Calculated properties

the Y5PTe5 (001) surface (C2/m, monoclinic) (Te termination above Y and Te and, on the other side, Te termination above Te and Y) was studied in r2SCAN+rVV10, where its γ_avg equals 0.77 J m⁻² and its mean tensile surface stress averaged over in-plane directions equals 0.7 N/m.
Within DFT-r2SCAN, the PtSi3P2 (014) surface (P1, triclinic) (PtSi2.5P1.5 (out of PtSi3P2) termination above PtSi3P2 and, on the other side, Si0.5P0.5 (out of PtSi3P2) termination above PtSi3P2) is found to have a γ_avg of 1.64 J m⁻² and a mean tensile surface stress averaged over in-plane directions of 1.1 N/m.
The (001) surface of CaLa3Au2 (Pmc21) (ending in La over 2 Au, La and La and, on the other side, ending in Ca over La) was studied in DFT-r2SCAN, where its γ_avg equals 0.85 J m⁻² and its mean tensile surface stress averaged over in-plane directions equals 1.2 N/m.
Within DFT-r2SCAN, the Al3Ca8 (001) surface (P-1, triclinic) (3 Ca termination above Al and, on the other side, 2 Ca termination above Ca) is found to have a γ_avg of 0.61 J m⁻² and a mean tensile surface stress averaged over in-plane directions of 0.8 N/m.
Within DFT-r2SCAN, the (311) surface of LiMgAuSn (F-43m) (ending in Mg over Au and, on the other side, ending in Li over Sn) is found to have a γ_avg of 0.54 J m⁻² and a mean tensile surface stress averaged over in-plane directions of 1.8 N/m.
the AlGaZn2La (001) surface (Imm2, orthorhombic) (half a layer of La termination above Ga and, on the other side, half a layer of La termination above Zn) was studied in DFT-r2SCAN, where its γ_avg equals 1.52 J m⁻² and its mean tensile surface stress averaged over in-plane directions equals 0.7 N/m.
Within DFT-r2SCAN, the Gd4B3C4 (001) surface (P2/m, monoclinic) (Gd termination above C and, on the other side, C termination above Gd) is found to have a γ_avg of 1.59 J m⁻² and a mean tensile surface stress averaged over in-plane directions of 3.1 N/m.
the FeBiOTe2 (01-1) surface (P1, triclinic) (Te termination above Fe and, on the other side, Te termination above Bi) was studied in DFT-r2SCAN, where its γ_avg equals 0.29 J m⁻² and its mean tensile surface stress averaged over in-plane directions equals 1.0 N/m.
the SnPt5P (100) surface (P4/mmm, tetragonal) (Pt3P termination above Pt2Sn and, on the other side, Pt2Sn termination above Pt3P) was studied in DFT-r2SCAN, where its γ_avg equals 1.38 J m⁻² and its mean tensile surface stress averaged over in-plane directions equals 2.8 N/m.
the Al5Mn3 (001) surface (I4/mmm, tetragonal) (2 Al termination above 2 Mn and, on the other side, MnAl termination above 2 Al) was studied in DFT-r2SCAN, where its γ_avg equals 1.58 J m⁻² and its mean tensile surface stress averaged over in-plane directions equals 1.4 N/m.
Within r2SCAN+rVV10, the Ba4Si2Te5Se3 (100) surface (P1, triclinic) (half a layer of Se termination above Ba2SiTe2 and TeSe and, on the other side, half a layer of Se termination above Ba2SiTe2) is found to have a γ_avg of 0.44 J m⁻² and a mean tensile surface stress averaged over in-plane directions of 0.1 N/m.
the CdSiAs2 (100) surface (P-4m2, tetragonal) (CdAs termination above SiAs and, on the other side, SiAs termination above CdAs) was studied in DFT-r2SCAN, where its γ_avg equals 0.52 J m⁻² and its mean tensile surface stress averaged over in-plane directions equals 1.2 N/m.
the Os4NdP12 skutterudite (110) surface (half a layer of P termination above Os2P2 and, on the other side, half a layer of P termination above P) was studied in DFT-r2SCAN, where its γ_avg equals 1.74 J m⁻² and its mean tensile surface stress averaged over in-plane directions equals -0.2 N/m.
the Ge7Si25 (001) surface (P1, triclinic) (Ge2Si2 termination above 4 Si and, on the other side, GeSi3 termination above Ge2Si2, GeSi3 and GeSi3) was studied in DFT-r2SCAN, where its γ_avg equals 1.33 J m⁻², its energy separation of unfilled surface states below the conduction-band bottom equals 0.78 eV and its mean tensile surface stress averaged over in-plane directions equals 1.2 N/m.
the Pb3La5 (0001) surface (P6_3/mcm, hexagonal) (2 La termination above La3Pb3 and, on the other side, La3Pb3 termination above 2 La) was studied in DFT-r2SCAN, where its γ_avg equals 0.74 J m⁻² and its mean tensile surface stress averaged over in-plane directions equals 0.4 N/m.
the TiMg2O4 (001) surface (P4_122, tetragonal) (half a layer of Mg termination above O) was studied in DFT-r2SCAN, where its γ_avg equals 1.20 J m⁻², its offset of occupied surface levels above the VB edge equals 0.35 eV and its mean tensile surface stress averaged over in-plane directions equals 1.4 N/m.